WMo2Te2Se2S2 (P3m1, trigonal)
functional: r2SCAN+rVV10
electron occupation of the 5d subshell per tungsten atom: 4.8
normalized first moment of the occupied W 5d projected density of states about E_F: -4.37 eV
electron occupation of the 4d subshell per molybdenum atom: 5.4
normalized first moment of the occupied Mo 4d projected density of states about E_F: -2.97 eV
electron occupation of the 5s subshell per tellurium atom: 1.8
normalized first moment of the occupied Te 5s projected density of states about E_F: -11.54 eV

La6NiSb2 (P-62m, hexagonal)
functional: r2SCAN+rVV10
electron occupation of the 5s subshell per antimony atom: 1.5
normalized first moment of the occupied Sb 5s projected density of states about E_F: -9.26 eV
electron occupation of the 5p subshell per antimony atom: 3.6
normalized first moment of the occupied Sb 5p projected density of states about E_F: -2.60 eV

lanthanum aluminum germanide (LaAlGe) (I41md, tetragonal)
functional: DFT-r2SCAN
electron occupation of the 5d subshell per lanthanum atom: 2.3
normalized first moment of the occupied La 5d projected density of states about E_F: -2.16 eV
electron occupation of the 4f subshell per lanthanum atom: 0.1
normalized first moment of the occupied La 4f projected density of states about E_F: -1.94 eV
electron occupation of the 3p subshell per aluminum atom: 2.0
normalized first moment of the occupied Al 3p projected density of states about E_F: -3.34 eV

Rb5Tc2O6 (C2/c, monoclinic)
functional: DFT-r2SCAN
electron occupation of the 4p subshell per rubidium atom: 5.9
centroid of the occupied Rb 4p PDOS (E_VBM = 0): -12.75 eV
electron occupation of the 4d subshell per technetium atom: 5.1
centroid of the occupied Tc 4d PDOS (E_VBM = 0): -4.94 eV
electron occupation of the 2p subshell per oxygen atom: 5.0
centroid of the occupied O 2p PDOS (E_VBM = 0): -4.84 eV

FrAtBr2 (R-3m, rhombohedral)
functional: r2SCAN+rVV10
electron occupation of the 6p subshell per astatine atom: 4.8
centroid of the occupied At 6p PDOS (E_VBM = 0): -1.74 eV
electron occupation of the 4p subshell per bromine atom: 5.5
centroid of the occupied Br 4p PDOS (E_VBM = 0): -1.98 eV

Pt6CuSn (P4/mmm, tetragonal)
functional: DFT-r2SCAN
electron occupation of the 5d subshell per platinum atom: 9.0
normalized first moment of the occupied Pt 5d projected density of states about E_F: -3.36 eV
electron occupation of the 3d subshell per copper atom: 9.7
normalized first moment of the occupied Cu 3d projected density of states about E_F: -2.10 eV
electron occupation of the 5s subshell per tin atom: 1.4
normalized first moment of the occupied Sn 5s projected density of states about E_F: -8.28 eV

CsCuCoBr5 (P-1, triclinic)
functional: r2SCAN+U+rVV10
electron occupation of the 4p subshell per bromine atom: 5.5
centroid of the occupied Br 4p PDOS (E_VBM = 0): -2.21 eV

Ca3Ni6As5 (Pmmn, orthorhombic)
functional: DFT-r2SCAN
electron occupation of the 3d subshell per nickel atom: 8.9
normalized first moment of the occupied Ni 3d projected density of states about E_F: -1.97 eV
electron occupation of the 4s subshell per arsenic atom: 1.7
normalized first moment of the occupied As 4s projected density of states about E_F: -11.82 eV
electron occupation of the 4p subshell per arsenic atom: 4.1
normalized first moment of the occupied As 4p projected density of states about E_F: -3.99 eV

EuRh(PO4)2 (C2/m)
functional: DFT-r2SCAN
electron occupation of the 3p subshell per phosphorus atom: 1.0
normalized first moment of the occupied P 3p projected density of states about E_F: -6.39 eV
electron occupation of the 2p subshell per oxygen atom: 4.9
normalized first moment of the occupied O 2p projected density of states about E_F: -4.25 eV

Ac4NiRhBr2 (P2/m)
functional: r2SCAN+rVV10
electron occupation of the 6d subshell per actinium atom: 2.0
normalized first moment of the occupied Ac 6d projected density of states about E_F: -2.35 eV
electron occupation of the 5f subshell per actinium atom: 0.3
normalized first moment of the occupied Ac 5f projected density of states about E_F: -2.60 eV
electron occupation of the 3d subshell per nickel atom: 8.8
normalized first moment of the occupied Ni 3d projected density of states about E_F: -2.23 eV

UReB4 (Cmmm, orthorhombic)
functional: DFT-r2SCAN
electron occupation of the 6d subshell per uranium atom: 2.7
normalized first moment of the occupied U 6d projected density of states about E_F: -4.65 eV
electron occupation of the 5f subshell per uranium atom: 2.8
normalized first moment of the occupied U 5f projected density of states about E_F: -1.23 eV
electron occupation of the 5d subshell per rhenium atom: 5.6
normalized first moment of the occupied Re 5d projected density of states about E_F: -3.54 eV

Fr2LiSbAt6 (Fm-3m)
functional: r2SCAN+rVV10
electron occupation of the 5s subshell per antimony atom: 2.0
centroid of the occupied Sb 5s PDOS (E_VBM = 0): -8.29 eV
electron occupation of the 5p subshell per antimony atom: 2.5
centroid of the occupied Sb 5p PDOS (E_VBM = 0): -3.50 eV
electron occupation of the 6p subshell per astatine atom: 5.4
centroid of the occupied At 6p PDOS (E_VBM = 0): -1.34 eV